First-principles data

We ran r²SCAN on Zn in an interstitial position in sapphire (aluminum oxide) (lowest-energy structure on the migration pathway) (remark: a rival form or path lies close; not checked against measurements) and found that its P<sub>min</sub> (q = +2, E<sub>F</sub> at VBM), lowest principal value of the elastic dipole tensor P<sub>ij</sub> (P > 0 for expansion) is 9.5 eV, its intermediate principal double-force moment of the defect (elastic dipole, positive = expansive), charge +2, Fermi level at the top of the valence band is 9.5 eV and its largest elastic dipole eigenvalue at charge +2, Fermi energy at the valence-band maximum (positive if the lattice expands) is 40.7 eV. We ran r²SCAN+rVV10 on initially bare amorphous InGaZnO4, after adsorbing 6.9 H per nm² (1.16 nm² cell) (remark: a rebuilt layer, which a real surface needn't reach; one patch of a glass that a learned potential made) and found that its average Bader charge, before surface modification, on surface Ga atoms that receive 1 added H is 1.93 e, its q_Ga from Bader analysis, averaged over surface Ga with 1 bonded added H, after modification is 1.67 e, its initial mean bond distance to back-bonded O neighbours, intact bonds, for surface Ga that takes up 1 added H is 1.880 angstrom and its mean Ga–O back-bond length after modification, intact back bonds of surface Ga bonded to 1 added H is 1.883 angstrom. When SiF<sub>3</sub>–OSiF<sub>3</sub> + H<sub>3</sub>O⁺(aq) (Si–O acid hydrolysis, SiO<sub>2</sub> cluster model) (microsolvated by 3 extra waters, 1 mol/L etchant, associative route) is calculated with ωB97M-V/SMD//B3LYP-D4 (remark: this method missed its lab check; probably too high, as the hydronium must stay beside the bond), the ΔE‡_elec(gas) contribution to ΔG‡ (25 °C) is 134.5 kJ/mol, the continuum solvation contribution to ΔG‡ at 25 °C is -132.7 kJ/mol, the zero-point energy contribution to the Gibbs free energy of activation at 25 °C is 4.5 kJ/mol, the thermal enthalpy correction to ΔG‡ (excluding ZPE) at 25 °C is -5.6 kJ/mol and the −TΔS‡ at 25 °C is 65.7 kJ/mol. We ran ωB97X-D3(BJ) on gaseous GeEtCl3⁻ (doublet, anion of: trichloro(ethyl)germane) and found that its center-to-ligand Ge-C separation is 1.972 angstrom, its smallest germanium–chlorine internuclear separation (central atom to ligand) is 2.233 angstrom, its longest Ge(center)–Cl(ligand) distance is 2.392 angstrom, its smallest C–Ge–Cl bond angle is 96 deg, its maximum C-Ge-Cl angle is 101 deg and its smallest Cl–Ge–Cl bond angle is 102 deg. We ran rev-vdW-DF2//r²SCAN+rVV10 on initially bare α-quartz SiO2(0001), closed by siloxane bridges, after adsorbing 7.0 HBr per nm² (1.44 nm² cell) (remark: a rebuilt layer, which a real surface needn't reach) and found that its vacuum potential energy step change from the unmodified surface, relative to the deep-slab potential is 0.86 eV. When the polar Pca2₁ phase of Hf<sub>0.5</sub>Zr<sub>0.5</sub>O<sub>2</sub> with 6.25 cat.% C (relaxed lattice parameters and positions (zero stress), one Hf<sub>15</sub>Zr<sub>15</sub>C<sub>2</sub>O<sub>64</sub> SQS, no configurational averaging) is calculated with r²SCAN+rVV10 (remark: not checked against measurements), the ε<sub>∞</sub> (mean) is 4.74. We ran LAK + Boltzmann transport with a constant mean free path on ThCr2Si2-type SrPd<sub>2</sub>Sb<sub>2</sub> (I4/mmm) (r2SCAN-optimized geometry) (remark: not checked against measurements) and found that its relative resistivity change in a transverse magnetic field (orbital effect, averaged over three axes, B times mean free path of 100 T nm) is 0.71 %, its relative resistivity change in a transverse magnetic field (orbital effect, averaged over three axes, B times mean free path of 1000 T nm) is 23 %, its orbital LMR at B × MFP = 100 T nm (mean of three axes) is 0.22 % and its orbital LMR at B × MFP = 1000 T nm (mean of three axes) is 8.5 %. We ran PBEsol on r²SCAN+rVV10 geometries on TiO<sub>2</sub> (rutile phase, 8-f.u. supercell, 1 Ti replaced with Hf) (P1 structure, (101) film constrained to the MoO<sub>2</sub> lattice, directions refer to the ideal rutile unit cell) (remark: not checked against measurements; for one orientation of the dopants) and found that its site-averaged aa component of the O Born effective charge tensor is -2.65 e, its average Born effective charge of O along the b axis is -2.81 e and its mean oxygen Born dynamical charge along c is -3.63 e. We ran DD-PBE0 on amorphous Ga<sub>2</sub>O<sub>3</sub> containing an H_i defect (N = 180 atoms, sample 2, E<sub>F</sub> − E<sub>CBM</sub> = 0, with respect to ½H<sub>2</sub>) (remark: a learned potential made the glass; not checked against measurements; includes a lasting rearrangement of the glass) and found that its formation energy E<sub>f</sub> at the most favorable site for OH with two neighboring trapped electrons at charge -1 is -0.44 eV. We ran LAK + Boltzmann transport with a constant mean free path on orthorhombic CaPdCd (Pnma) (r²SCAN meta-GGA geometry, axes labelled c, a, b from longest to shortest) (remark: not checked against measurements) and found that its relative resistivity change in a transverse magnetic field (orbital effect, averaged over three axes, B times mean free path of 100 T nm) is 3.5 %, its relative resistivity change in a transverse magnetic field (orbital effect, averaged over three axes, B times mean free path of 1000 T nm) is 64 %, its orbital LMR at B × MFP = 100 T nm (mean of three axes) is 1.8 % and its orbital LMR at B × MFP = 1000 T nm (mean of three axes) is 27 %. When benzaldehyde adsorbed on bare Ru(0001) (1.01 nm² cell) is calculated with r²SCAN+rVV10, the change in surface dipole moment per simulation cell upon adsorption (positive when its positive end faces outward) is 0.50 e Å, the adsorption-induced work function change is -0.93 eV, the zero-point energy correction to the adsorption energy is -0.06 eV and the adsorption entropy from harmonic vibrational frequencies at 250 °C and 1 bar is -222 J/(mol K). We ran PBEsol on r²SCAN geometries on vacancy-mediated Pt diffusion in cubic RuAl (ruthenium aluminide) (Pm-3m) (substituting for Ru, as a complex with a vacant Ru site) (remark: not checked against measurements) and found that its solute–vacancy binding energy (positive = attractive) is 0.11 eV. We ran RPBE//rev-vdW-DF2 on a (110)-oriented surface of orthorhombic PtSi (platinum silicide) (Pnma) (outer planes as cut: Si/Si/Pt2/Si at depths of 0.0/0.4/1.0/1.5 Å, axes: 5.7 × 3.6 × 6.0 Å) (remark: not checked against measurements) and found that its surface energy per unit area (at mid-range chemical potentials) is 1.2 J/m2. When a free-standing (001) film of 6 cation layers cut from monoclinic (P21/c) HfO2 (2×1 cell, bare, doped with 2 Al for Hf and 1 O vacancy per 53 Å² cell, dopants in the middle layers) is calculated with PBEsol on r²SCAN+rVV10 geometries (remark: not checked against measurements), the energy of solution with corundum consumed and monoclinic HfO<sub>2</sub> released is 1.303 eV per Al and the magnitude of the change in the vacuum-level step ΔE<sub>vac</sub> due to doping is 0.20 eV. When the gas-phase dissociative electron attachment e⁻ + Sn(vinyl)4 → Sn(vinyl)3⁻ + C2H3 is calculated with ωB97M-V//ωB97X-D3(BJ) (remark: not checked against measurements), the thermodynamic threshold (T = 0 K) is 1.29 eV. We ran RPBE on r²SCAN+rVV10 geometries on one V atom on free-standing graphene with a trivacancy (remark: the same calculation in r2SCAN+rVV10 missed its lab check) and found that its −ΔE<sub>ads</sub> at the most stable site, relative to the free atom is 6.68 eV and its most favorable site energy, adatom on the perfect sheet as reference is -6.03 eV. We ran r²SCAN on an O atom (bonded to 4 Zn; 3.32 Å from the defect) at an O vacancy holding one H (charge +1; as H on metal; the missing O was bonded to 1 Ga and 2 Zn; nearest metals Zn at 1.7 Å, Zn at 1.8 Å, Ga at 2.6 Å, Zn at 3.1 Å and Ga at 3.2 Å) in amorphous multicomponent oxide with In, Ga and Zn cations in a mole ratio of 1:1:2 (remark: such values missed their lab check; a learned potential made the glass) and found that its nuclear quadrupole coupling constant C_Q of ¹⁷O is -1.43 MHz and its electric field gradient asymmetry parameter is 0.33. When (Ca, Si)-codoped w-GaN with Ca on 8.33% and Si on 8.33% of cation sites ((0001) film, +2% epitaxial strain, one Ga<sub>40</sub>Ca<sub>4</sub>Si<sub>4</sub>N<sub>48</sub> SQS supercell) is calculated with HSE06 on r²SCAN+rVV10 geometries (remark: this method missed its lab check), the theoretical energy gap (counting any defect levels) is 2.8 eV. We ran rev-vdW-DF2 on the band of the N-C stretch of CH3 bonded to N (the 3rd highest in wavenumber of 3 such; 2 modes per cell) at the reacting site after the step N-H* + Hf(NEtMe)4 → N-Hf(NEtMe)3* + HNEtMe on β-Si<sub>3</sub>N<sub>4</sub>(0001) with 6.0 NH<sub>2</sub>/nm² and 6.0 NH/nm² (A<sub>cell</sub> = 1.5 nm²) (remark: the product may have lower forms) and found that its average interatomic distance in the bonds that stretch is 1.462 angstrom. We ran HSE06 ΔSCF on r²SCAN geometries on a Sr-for-Hf substitution in monoclinic HfZrO<sub>4</sub> (HZO) (Pc) (polar orthorhombic phase, Hf and Zr in alternate (001) planes, charge -2, atom: O with 1 Zr at 1.99 Å, 1 Hf at 2.01 Å and 1 Sr at 2.26 Å, 2.3 Å from the defect) (remark: such values missed their lab check) and found that its ΔE<sub>B</sub>(O 1s) relative to the same site in the perfect lattice is -0.81 eV and its O 1s core-level binding energy shift relative to the average over O sites in the perfect crystal is -1.05 eV. When SiGe (F-43m) with Sb on 3.12% of the Si sites (7.3×10²⁰ cm⁻³) (ordered alloy, periodic array of neutral dopants, at the undoped r2SCAN lattice, no spin-orbit coupling) is calculated with r²SCAN (remark: not checked against measurements), the free-electron count per dopant is 1. We ran RPBE-D3//r²SCAN+rVV10 on CO adsorbed on fluorinated bixbyite In2O3(111), with 3.4 bridging F per nm² (coverage 0.56 per nm², intact) (remark: not checked against measurements; a bond of the surface opens) and found that its ΔE<sub>ads</sub> (negative means binding) is 0.14 eV. When H interstitial in amorphous In-Zn-O (In:Zn = 1:3) (average over sites) is calculated with HSE06 (relaxed in HSE06) (remark: a learned potential made the glass; not checked against measurements; some of its traps are shallow in r2SCAN, and may ionise in a larger cell), the relative energy of OH beside two trapped electrons with respect to the hydride (q = -1) is -0.16 eV. We ran LC-ωPBE + transition-state theory with a kT/h prefactor on a C dangling bond (backed by three Si) near the interface of SiO2 on the polar faces of 4H-SiC (0.8 Å into the 4H-SiC from interface 2, the C face, (000-1), of 4H-SiC against SiO2, total charge 0, reaction: C• + HF → C-F + H) (remark: one path at one site in one model; not checked against measurements) and found that its base-10 logarithm of the zero-point-corrected forward rate in s⁻¹ at 125 °C is -29.5, its base-10 logarithm of the zero-point-corrected forward rate in s⁻¹ at 400 °C is -11.9, its decadic logarithm of the ZPVE-corrected rate constant of the reverse reaction in s⁻¹ at 125 °C is -1.1 and its decadic logarithm of the ZPVE-corrected rate constant of the reverse reaction in s⁻¹ at 400 °C is 4.8.